{"formula": "clean W(110) vs. a-Si3N4 bearing 4.3 NH2/nm² and 4.3 NH/nm²", "case": "initial uptake of bis(ethylbenzene)molybdenum after the inhibitor trimethoxy(propyl)silane (100 Pa; a full layer wherever it stays), at 10 Pa precursor", "xc": "transition-state theory on rev-vdW-DF2//r2SCAN+rVV10 (no better than guessing on published processes)", "remark": "this method missed its lab check on sticking probabilities; first steps on ideal surfaces, not a film's selectivity; one patch of a glass that a learned potential made; the slab has a lower form; this approach missed its lab check on selectivity", "lg of the substrate-to-substrate uptake rate ratio, W(110) divided by Si3N4, T = 150 °C": -3.8}